DFT results

According to r²SCAN on r²SCAN+rVV10 geometries, reacted atomic Cl (bonded to the surface, from which CH3 came loose) on SiO2 (amorphous, Si-CH3 coverage 4.1 nm⁻²) (coverage 0.69 per nm²) (remark: one small patch, and a learned potential made the glass; other products may be lower) has an E_vac(with adsorbate) − E_vac(without adsorbate) of 0.19 eV.